With r2SCAN+rVV10, we obtain for Cd2KCs2Cl7 [I4/mmm] a theoretical least direct gap of 3.72 eV.
Calculations on CrCoSi [Pnma] with HSE06 yield a theoretical least direct gap of 0.90 eV.
With HSE06, we obtain for LaSe2F [Cm] a theoretical least direct gap of 1.10 eV and a theoretical band gap with spin-orbit coupling of 0.87 eV.
With GW (G0W0 from r2SCAN), we obtain for ordered Mg0.8Cd0.2S [I-4m2] a theoretical least direct gap of 4.44 eV, a quasiparticle weight at valence top of 0.78, a quasiparticle weight at conduction bottom of 0.82, a theoretical band gap with spin-orbit coupling of 4.42 eV and a theoretical least direct gap with spin-orbit coupling of 4.42 eV.
With HSE06, we obtain for BaH2O [P4/nmm] a theoretical least direct gap of 3.94 eV and a theoretical band gap with spin-orbit coupling of 3.94 eV.
With HSE06, we obtain for FeBr2 [Ibam] a theoretical least direct gap of 3.63 eV.
With HSE06, we obtain for GaLuF6 [Fm-3m] a theoretical least direct gap of 8.88 eV, a theoretical band gap with spin-orbit coupling of 8.79 eV and a theoretical least direct gap with spin-orbit coupling of 8.87 eV.
Calculations on K2H5B [Imm2] with HSE06 yield a theoretical least direct gap of 4.90 eV and a theoretical band gap with spin-orbit coupling of 4.90 eV.